{"compound": "TiPtSe2Te2", "system": "nanosheet", "method": "DFT-r2SCAN", "remark": "doubtful", "E_vac − E_CBM [eV]": 4.6}